Calculated properties

* ZnPd$_{14}$Nb (space group #123), neutral palladium vacancy (site 3 of 5), 32-atom cell, from the pure elements: PET-OMAD-S (machine-learned potential) defect formation enthalpy ΔH$_f$ 1.74 eV
* Fe3PdNi6 (space group P21/m): r²SCAN formation energy -0.05 eV/atom
* copper selenophosphate (Cu$_3$PSe$_4$) (space group #31), sulfur-for-selenium substitution (site 3 of 3), 1 in 16: r²SCAN energy of substitution -0.27 eV
* La2Rh3PtP4 (space group C222), neutral La vacancy, 30-atom cell, from the pure elements: vdW-DF2 (remark: doubtful: it includes the strain energy of another functional's geometry) defect formation enthalpy ΔH$_f$ 3.33 eV